First-principles data

N2H4 adsorbed on Ru(0001) precovered with 1.3 dmpd per nm², 1.59 nm² cell, dmpd: 2,4-dimethylpentadienyl by rev-vdW-DF2 => d(N_ads–Ru_surf), shortest 2.20 Å, internal N-H bond length of the adsorbate 1.03 Å, r(N–N) within the adsorbate 1.47 Å
clean GaN(10-10), O atom (bonded to C, and to Ga of the surface) of intact adsorbed CoCp(CO)2, coverage = 1.01/nm2 by HSE06 ΔSCF on r²SCAN+rVV10 geometries (remark: its lab check passed, but had no case like this) => O 1s BE (vs. E_vac of the adsorbate-free surface, one-point calibration to experiment) 536.71 eV
antipolar o-Hf0.5Zr0.5O2 (Pbca), in-plane cell vectors of the polar phase's (011) plane scaled by +2% biaxial strain, own orientation of lowest energy, one special quasi-random Hf16Zr16O64 cell by GGA-PBEsol (remark: not checked against measurements) => shortest edge length of the pseudo-cubic unit cell 5.010 Å, intermediate pseudocubic lattice constant 5.077 Å, longest pseudocubic axis 5.347 Å
SiH2CH3 adsorbate on Co/Si-terminated CoSi(100) with a preadsorbed iPr-amd density of 1.3 nm⁻², 1.56 nm² cell, iPr-amd: N,N'-diisopropylacetamidinate by rev-vdW-DF2 => q_ads (Bader) 0.00 e, adsorbate-induced work function change -0.03 eV, top harmonic vibrational frequency of the adsorbed species 3016 cm-1
monoclinic hafnium oxide (space group P21/c), W–Lu complex (W_Hf–Lu_Hf), charge -1, spin 1, about C1 symmetry, nucleus: Hf with 7 O at 2.00 to 2.28 Å, 3.39 Å from the atom with the most spin by HSE (remark: hardly checked against measurements for such a metal; the isotropic part lacks core polarization) => smallest-magnitude principal value of the ¹⁷⁷Hf hyperfine tensor 3.52 MHz, hafnium-177 hyperfine interaction tensor eigenvalue with the middle absolute value 3.99 MHz, hafnium-177 hyperfine interaction tensor eigenvalue farthest from zero 4.94 MHz
a single Al adatom on bare WC(0001), ending in W by RPBE (remark: the same calculation in r2SCAN+rVV10 missed its lab check on barriers) => adatom migration barrier for hopping in the most favorable direction 0.130 eV
pseudomorphic Al0.25Ga0.75N layer on a GaN(0001) substrate, Ga atom (bonded to 3 N at 1.96 to 2.00 Å; 1.9 Å from the defect's centre; 6.1 Å into the Al0.25Ga0.75N from the interface at the N face (000-1) of GaN) at an N vacancy (charge 0; spin moment 1 μB; 6.1 Å into the Al0.25Ga0.75N from the interface at the Ga face (0001) of GaN) in a stack by HSE06 ΔSCF (remark: atoms' shifts narrowly missed their lab check; one small model of the interface; the alloy is an ordered stand-in; the mean of any spin-split line; includes this model's interface dipole) => EB(Ga 2p) − ⟨EB⟩(Ga 2p inside defect-free GaN) -0.20 eV
ferroelectric lithium tantalate, substitutional Br on the O site, μi = μi(pure element) for every species by HSE (remark: an unsure finite-size correction; not checked against measurements) => formation energy in the +5 charge state with the Fermi level at the valence band maximum -4.41 eV
TaC (space group Fm-3m), S trapped at a vacancy of Ta, S next to 5 Ta and 6 C, host C displaced off the lattice sites, including the vacancy's formation, S taken from S2 gas, removed Ta referred to the pure element by PBEsol on rescaled r²SCAN geometries (remark: not checked against measurements) => heat of solution without zero-point correction 5.30 eV, impurity solution energy after r2SCAN zero-point correction 5.35 eV
amorphous indium zinc oxide with an atomic In:Zn ratio of 1:2, O atom (bonded to 4 Zn at 1.98 to 2.02 Å), defect-free, melt-quenched sample 5 by r²SCAN (remark: such values missed their lab check; a learned potential made the glass) => C_Q(¹⁷O) -2.51 MHz, EFG asymmetry parameter η 0.29
CH adlayer on Al-terminated D0_23 ZrAl3(110), slab cell with a surface area of 1.47 nm² by optB88-vdW//rev-vdW-DF2 (remark: not checked against measurements; the surface itself rearranges; at best metastable in rev-vdW-DF2) => average formation energy per adsorbate at a coverage of 12.2 nm⁻², relative to gas-phase CH4 and H2 1.70 eV
single Bi adatom at a densely packed step edge of Ta(110) by transition-state theory on PBEsol (remark: the same calculation in r2SCAN+rVV10 missed its lab check on barriers) => downhill hop rate across the step edge, per path, 25 °C 0.0013 s⁻¹, downhill hop rate across the step edge, per path, 100 °C 1.4 s⁻¹, downhill hop rate across the step edge, per path, 250 °C 3800 s⁻¹, downhill hop rate across the step edge, per path, 400 °C 310000 s⁻¹